We ran r2SCAN meta-GGA on an O atom (bonded to 2 In and 1 Ga; 3.72 Å from the defect) at an O vacancy holding one H (charge +1; as H on metal; the missing O was bonded to 1 In, 1 Ga and 1 Zn; nearest metals Ga at 2.0 Å, In at 2.1 Å, Zn at 2.7 Å, In at 3.1 Å and Ga at 3.4 Å) in non-crystalline InGaZnO4 formed by cooling at 270 kelvin per picosecond (remark: such values missed their lab check; a learned potential made the glass) and found that its C_Q(¹⁷O) is 5.30 MHz and its asymmetry η_Q of the quadrupole coupling tensor is 0.71.